Computed values

formula, system, method, remark, result
"a 2-atom Sn cluster on Si(100)-(2×1), with one H on each dimer atom", lowest flat-lying form, r2SCAN+rVV10, the flat form isn't level, shortest Sn-Sn distance within the cluster 2.74 Å; shortest distance to a surface H atom 1.92 Å; net Bader charge on the cluster 0.40 e; net Hirshfeld spin moment on the cluster 0.0 μB; adhesion energy against the free cluster frozen in this shape (positive if bound) 1.29 eV
supported Sn_4 cluster on θ-TaN(0001) terminated by a complete NH layer at the next N positions, most stable flat-lying geometry, PBEsol, a lower flat form between the capping groups may have been missed; an idealized termination, shortest Sn-Sn distance within the cluster 2.83 Å; shortest distance to a surface H atom 2.80 Å; net Bader charge on the cluster -0.08 e; net Hirshfeld spin moment on the cluster 0.0 μB; adhesion energy against the free cluster frozen in this shape (positive if bound) 0.64 eV
4-atom Sn cluster on bare β-Si₃N₄(0001), most stable isomer not lying flat on the surface, r2SCAN+rVV10, "the surface is metastable, as it has a lower form", shortest Sn-Sn distance within the cluster 2.92 Å; shortest distance to a surface N atom 2.14 Å; net Bader charge on the cluster 1.86 e; net Hirshfeld spin moment on the cluster 0.0 μB; adhesion energy against the free cluster frozen in this shape (positive if bound) 8.98 eV